DFT results

crystal; space group; case; theory; remark; result
polar orthorhombic (Pca21) Hf0.5Zr0.5O2 with Ho on 6.25% of the cation sites and compensating vacancies on 1.56% of the O sites; -; stress-free, one quasi-random Hf15Zr15Ho2O63 cell, uniform polarization reversal with oxygen crossing the cation planes, through Pbcm; HSE06 on r2SCAN+rVV10 geometries; not checked against measurements; ferroelectric switching barrier 176.1 meV per formula unit
Mo₂C; No. 60; boron diffusing interstitially, parallel to [001], where diffusion is fastest; PBEsol + harmonic transition-state theory on rescaled r2SCAN geometries and vibrations; "not checked against measurements; one saddle of the network is mostly a move of host atoms, with an assumed prefactor; most of the impurity would be trapped at vacancies, so a measured diffusivity would be lower"; "log₁₀[D(100 °C)/(m² s⁻¹)] -36.3; log₁₀[D(400 °C)/(m² s⁻¹)] -22.8; log₁₀[D(800 °C)/(m² s⁻¹)] -16.5; diffusion activation energy Q (from the slope of the Arrhenius plot at 400 °C) 2.26 eV; log10 D0 (D0 in m²/s, T = 400 °C) -5.9"
the reaction Co(acac)2* → Co(CH3C(O)CHC(CH2)O)(acac)* + H* on Co/Si-terminated CoSi(100) precovered with 6.4 Cl per nm²; -; 1.56 nm² cell, acac: acetylacetonate; harmonic transition-state theory on rev-vdW-DF2; "this method missed its lab check on clean surfaces' barriers; any barrier to entering the layer is left out; may be too fast, as any rise to the separated fragments isn't counted"; log10 of the unblocked reaction probability per gas-surface encounter at 300 °C (no blocking by the layer) -8.5
F loss from WF₆* to give WF₅* and F* on the Si-terminated (112) facet of tetragonal-phase WSi₂ already carrying 4.8 I adatoms per nm²; -; A = 1.24 nm²; harmonic transition-state theory on rev-vdW-DF2; "this method missed its lab check on clean surfaces' barriers; the surface itself rearranges; the layer rearranges into a higher form than its reference, and a lower one may exist; the barrier may be far too high, as the top wasn't joined to the reactant; no saddle, as the path falls straight to the products; may be too fast, as any rise to the separated fragments isn't counted"; "log10 of the forward rate constant in s⁻¹ at 200 °C 3.3; log10 of the forward rate constant in s⁻¹ at 300 °C 4.8; log10 of the forward rate constant in s⁻¹ at 400 °C 5.8; log10 of the unblocked reaction probability per gas-surface encounter at 300 °C (no blocking by the layer) -9.0"
(100) LiF surface; -; ligand transfer F* + MoO2Cl2 → Cl* + MoO2FCl, which hands Cl to a top Li atom (originally bonded to 5 F), cell area 1.18 nm²; r2SCAN+rVV10; -; "change in zero-point energy on adsorption, before reaction 0.02 eV; change in zero-point energy from the separated reactants to the separated products 0.00 eV"
[Ce(H₂O)₈]^3+ + C₂O₄^2- = [Ce(C₂O₄)(H₂O)₇]^+ + H₂O (aqueous); -; ligand, in any protonation state: oxalate; LC-ωPBE-D3(BJ)/SMD//B3LYP-D4 with no outer waters; "the same calculation in ωB97M-V/SMD missed its lab check; the method's mean absolute error on like measurements is 10.4 log units"; decadic logarithm of the complexation constant at 25 °C 13.0
Si; -; substitutional antimony atom complexed with a substitutional antimony atom (Sb_Si–Sb_Si), net spin moment: 0 μB for charge +2, 1 μB for charge +1; HSE; "the pair isn't bound at some charges; depends on the cell's size; such barriers missed their lab check, and real ones can be far lower"; electron capture barrier from Marcus theory (initial charge state +2) 1.18 eV
AlP (F-43m) with Si on 3.12% of the P sites (7.6×10²⁰ cm⁻³); -; periodic array of neutral dopants, at the undoped r2SCAN lattice, site symmetry -43m, no spin-orbit coupling; TASK on r2SCAN geometries; "not checked against measurements; another form is close in energy, and other methods may prefer it; its carriers are neither clearly free nor bound; the valence band edge is ill-defined"; "computed mean energy of the minority-spin in-gap impurity band above the valence band maximum 0.23 eV; computed bottom of the dopant-induced minority-spin band in the bandgap, referenced to the top of the valence band -0.04 eV; computed upper limit of the minority-spin band of impurity gap states above the valence-band maximum (VBM) 0.41 eV; minority-spin (↓) in-gap IB filling 67 %; dopant (Si) contribution to the spin-minority defect band in the gap 25 %; contribution of the atoms neighboring Si to the minority-spin in-gap impurity band 17 %"
Al(N(CH₃)₂)2I* ⟶ Al(N(CH₃)₂)2* + I* over Al-terminated D023-ZrAl₃(110); -; -; rev-vdW-DF2; -; "d(Al–I) at the transition state for the bond being cleaved 3.41 Å; imaginary frequency of the transition state (magnitude, rigid slab) 45 cm⁻¹; net Bader charge of the adsorbate at the transition state -1.36 e; ZPVE correction to the forward barrier height -0.02 eV"
reaction Co(EtCp)2* → Co(EtCp)* + (EtCp)* on Si-terminated CoSi2(111) precovered with 4.7 I per nm²; -; A = 1.49 nm²; harmonic transition-state theory on rev-vdW-DF2; "this method missed its lab check on clean surfaces' barriers; includes a transfer of charge that depends on the cell, and is probably overstated; DFT didn't follow the whole path; may be too fast, as any rise to the separated fragments isn't counted"; "log10 of the forward rate constant in s⁻¹ at 200 °C -11.3; log10 of the forward rate constant in s⁻¹ at 300 °C -6.9; log10 of the forward rate constant in s⁻¹ at 400 °C -3.8"
amorphous In-Ga oxide (In:Ga = 2:1); -; "O atom (bonded to 4 In; 3.75 Å from the defect) at two interstitial H from a split H2 (charge 0; as one H on metal and a hydroxyl; the metals nearest to either H are In at 1.7 Å, Ga at 2.5 Å, In at 2.7 Å, In at 2.8 Å and In at 3.0 Å)"; r²SCAN; "such values missed their lab check; a learned potential made the glass"; "electric quadrupole coupling constant C_Q of the O-17 nucleus -2.84 MHz; electric-field-gradient (EFG) asymmetry η 0.63"
amorphous In-Ga-Zn oxide (In:Ga:Zn = 2:1:3); -; O atom (bonded to 1 In, 1 Ga and 2 Zn at 1.98 to 2.15 Å), defect-free, quenched sample 3; LAK on r2SCAN geometries; "such values missed their lab check; a learned potential made the glass; the sign means little, as η is near 1"; electric quadrupole coupling constant C_Q of the O-17 nucleus 2.31 MHz
monoclinic (P21/c) ZrO2 with V on 3.12% of the cation sites and N on 1.56% of the anion sites; -; stress-free, one quasi-random Zr31VO63N cell; HSE; -; "mean strain-clamped static permittivity, electronic plus ionic 19.8; ε_min^S (static, smallest principal value) 17.1; middle eigenvalue of the static dielectric tensor at fixed strain 20.7; largest principal static εr at constant strain 21.6"
Ta4N5; I4/m; interstitial Sn; optB86b-vdW on r2SCAN geometries; not checked against measurements; Sn defect formation energy (reference: elemental bulk Sn) 5.34 eV
Ge; No. 227; (111) surface plane, 29.5 Å slab, cut between atomic planes 2.46 Å apart, reconstructed in a cell of 4.02 × 6.96 Å, on one of the slab's two faces, for the outermost Ge atom; r²SCAN; -; "net Bader charge 0.04 e; nearest-neighbour Ge-Ge distance, smaller of 2 distinct values 2.439 Å; shortest germanium–germanium separation, upper of 2 distinct values 2.44 Å"
initially bare Cu(111), after adding 9.1 Cl per nm²; -; one impact of a neutral 15 eV Ar atom, incident along the normal, on a line that passes 0.84 Å from Cl 1.6 Å above the top and 0.17 Å from Cu 0.4 Å below the top, slab at 0 K, depths below the host's highest atom, negative above it; r2SCAN molecular dynamics; "the total energy wasn't well conserved; one trajectory, not a mean"; "kinetic energy (KE) of the bombarding particle after 53.9 fs 3.11 eV; kinetic energy (KE) of the bombarding particle after 70.5 fs 3.19 eV; kinetic energy (KE) of the bombarding particle after 102.9 fs 3.25 eV; kinetic energy (KE) of the bombarding particle after 145.6 fs 0.79 eV; kinetic energy (KE) of the bombarding particle after 203.7 fs 1.34 eV; kinetic energy (KE) of the bombarding particle after 257.3 fs 1.43 eV"
monoclinic HfO₂(-111) hydroxylated to 2.3 terminal OH/nm² and 2.3 bridging OH/nm²; -; reaction O-H* + SiH3Me → O-SiH2Me* + H2 (first ligand exchange), simulation cell of area 1.31 nm²; transition-state theory on HSE06-D3(BJ)//r2SCAN+rVV10; r2SCAN+rVV10 missed its lab check on barriers; "log10 of the first-order rate constant in s⁻¹ for barrier crossing from the adsorbed state at 300 °C 5.9; log10 of the first-order rate constant in s⁻¹ for barrier crossing from the adsorbed state at 400 °C 6.9"
bare (111)-oriented aluminum surface; -; ordered monolayer of the phosphonic acid C18H39O3P (R-PO(OH)2 → RPO3* + H2, R = octadecyl), grafting density 4.15 molecules/nm², 2 per simulation cell; rev-vdW-DF2; this kind of calculation missed its lab check; height of the monolayer's topmost atom above that of the uncoated surface, excluding hydrogen atoms 19.6 Å
ordered GeSe₀.₇₅S₀.₂₅; No. 2; tungsten in an interstitial position (Wᵢ), chemically ordered alloy, elemental reservoirs (Δμi = 0 for all species); HSE; "a lower state may be missing; a hybrid suits this metal reservoir poorly; not checked against measurements"; "formation energy for EF in the middle of the band gap 3.19 eV; preferred defect charge q with the electron chemical potential at mid-gap 0.00 e; defect formation energy at the valence band maximum (q = +4) 1.22 eV; defect formation energy at the valence band maximum (q = +3) 1.48 eV; defect formation energy at the valence band maximum (q = +2) 1.88 eV; defect formation energy at the valence band maximum (q = +1) 2.49 eV"
cubic Y2O3; Ia-3; Sr on Y's site, on the 8a site with 6 O neighbours at a mean 2.28 Å; r2SCAN with HSE06 band edges; this method missed its lab check; max. stable charge state q 1 e
oxidative addition reaction Rh(CH₂CHCH₂)(CO) + HF → RhH(CH₂CHCH₂)F(CO) in the gas phase; -; -; PW6B95-D3(BJ)//ωB97X-D3(BJ); the same calculation in ωB97M-V missed its lab check on activation energies; ΔH‡(298 K) relative to separated reactants on the singlet surface 41.1 kJ/mol
gas-phase dissociation NbCl5(OMe2) → NbCl5 + Me2O; -; -; PBE0-D3(BJ)//ωB97X-D3(BJ); not checked against measurements; ΔE_diss(0 K) 0.69 eV
Ta2N; P-31m; Ca migration by the vacancy mechanism, on Ta's site, paired with a vacancy of Ta; PBEsol on r2SCAN geometries; "not checked against measurements; activation energies built on it missed their lab check"; "in-plane migration barrier, (001) plane 3.94 eV; upper bound on the barrier to 3D long-range migration, Em 4.44 eV; peak energy of the highest impurity–vacancy exchange step, measured from the most strongly bound impurity–vacancy pair 2.13 eV"
interstitial H in amorphous SnO2; -; -; r²SCAN; "a learned potential made the glass; not checked against measurements; some of its traps are shallow in r2SCAN, and may ionise in a larger cell"; s.d. over sites of ΔE(hydride → OH next to two trapped electrons) for q = -1 0.45 eV